{"compound": "PtPdCo2Ge4", "space_group": "Pm, monoclinic", "method": "PBE", "density of electronic states g(E) within roughly 0.4 eV on either side of the Fermi level [states/eV per atom]": 0.385}
{"compound": "CuAu-ordered Ga2SbAs", "space_group": "P-4m2", "method": "r2SCAN+D3(BJ)", "remark": "doubtful: it includes the strain energy of another functional's geometry", "GaAs–GaSb mixing energy (F-43m endmembers as reference) [meV atom⁻¹]": 33.97}